First-principles data

GaAlSb2 (P-4m2), Y on Al's site, an ordered alloy; DD-RSH-CAM; nearest-neighbor Y-Sb distance (charge state 0): 2.91 Å; Y dopant offset from the lattice site at q = 0: 0.05 Å